{"formula": "A15 triniobium aluminide", "xc": "BLYP", "Nb spin moment [Bohr magnetons]": 0.00}
{"formula": "GaNb4S8", "sg": "F-43m", "xc": "revTPSS", "Nb spin moment [Bohr magnetons]": 0.00}
{"formula": "C14 Laves phase NbFe2", "sg": "P63/mmc", "xc": "DFT-LDA", "Nb spin moment [Bohr magnetons]": 0.06, "Fe spin moment [Bohr magnetons]": 0.34}
{"formula": "NbCo3", "sg": "P63mc", "xc": "r²SCAN", "Nb spin moment [Bohr magnetons]": 0.32, "Co spin moment [Bohr magnetons]": 1.83}
{"formula": "C15 NbCr2", "sg": "Fd-3m", "xc": "r²SCAN+D4", "Nb spin moment [Bohr magnetons]": 0.00, "Cr spin moment [Bohr magnetons]": 0.00}